Calculated properties

We ran SCAN on Mn2Ru4SbAs in P4/mmm (remark: doubtful: it includes the strain energy of another functional's geometry) and found that its energy of mixing from MnRu2Sb and MnRu2As in the Fm-3m structure is 10.46 meV/atom.
We ran HSE06 on a CaPtZnAl2(1 0 0) slab in I4mm (thickness t = 10.3 Å) and found that its density of states within about 0.2 eV of the Fermi level is 0.444 states/eV per atom.
We ran r2SCAN+rVV10 on substitutional palladium on the gold site (site 2 of 4) in Au9AgIn2 in P4/mmm (substitution level 1/18) and found that its density of states within about 0.4 eV of the Fermi level is 0.297 states/eV per atom.
We ran r2SCAN+D3(BJ) on substitutional germanium on the aluminum site in Zn3Al in I4/mmm (substitution level 1/8) and found that its density of states within about 0.4 eV of the Fermi level is 0.299 states/eV per atom.
We ran HSE06 on a MgZn2Se2Te(1 0 0) slab in Imm2 (thickness t = 8.3 Å) and found that its surface energy is 0.30 J/m2.
When a neutral hafnium-on-vanadium antisite in Hf2V3Rh in R-3m (24-atom host supercell, chemical potentials taken from the elemental phases) is calculated with r2SCAN+SOC (remark: doubtful: it includes the strain energy of another functional's geometry), the formation energy is 0.78 eV.
When V2CAs2 in R-3m is calculated with LDA, the calculated band gap is 0.00 eV.
We ran PBEsol on ZrTiMo2C4 in C2/m and found that its shortest distance between two atoms is 2.104 Å.
We ran PBEsol on a (100) surface slab of BaTiNiAs2 (t ≈ 12 Å, outermost Ti atoms replaced with Hf) and found that its work function is 3.84 eV.
When a (001) surface slab of SrNi2In2 (approximately 10 Å thick, indexed in the ordered unit cell, with Tl on the outermost In sites) is calculated with mBEEF (remark: doubtful), the density of states within about 0.2 eV of the Fermi level is 0.678 states/eV per atom.
We ran r²SCAN on a W3CrB4(1 0 0) slab in Imm2 (thickness t = 6.1 Å) and found that its density of states within about 0.2 eV of the Fermi level is 0.567 states/eV per atom.
We ran r2SCAN+rVV10 on substitutional zinc on the copper site (next to 2 Ag and 10 Cu) in NiAg2Cu5 in Pmmm (substitution level 1/20) and found that its density of states within about 0.4 eV of the Fermi level is 0.402 states/eV per atom.